Simulation summary

At the MACE-MPA-0 (machine-learned potential) level, Sc3Pt2Mg [P4/mmm, no. 123] (remark: without LO-TO splitting) shows a highest Γ-point phonon frequency of 245 cm^-1.